Calculated properties

* olivine-type Mg<sub>2</sub>SnS<sub>4</sub>: HSEsol mean atomic volume 21.3 Å3/atom
* uranium molybdenum oxide (UMoO4) (space group P2/c): r²SCAN+rVV10 heat of formation -2.80 eV atom⁻¹
* tetragonal Cs<sub>4</sub>PdSn<sub>4</sub> (space group P4<sub>2</sub>/n, No. 86): PBE magnetization M 0.00 μB per atom
* CsYGeS4 (space group P212121): r²SCAN+rVV10 mean atomic volume 27.1 Å3/atom
* BaAg2O4 (space group I41/a): r2SCAN magnetization M 0.00 μB per atom
* TlAgF6 (space group P-1): HSE06 computed VBM–CBM gap 2.82 eV
* TlInI2 (space group R-3m): r²SCAN+rVV10 heat of formation -0.58 eV atom⁻¹
* tetragonal YBe<sub>2</sub>Si<sub>2</sub> (space group P4/nmm, No. 129): r2SCAN crystal density 3.75 g/cc, cohesive energy of the solid 4.56 eV atom⁻¹, DOS at the Fermi level 0.26 per eV per atom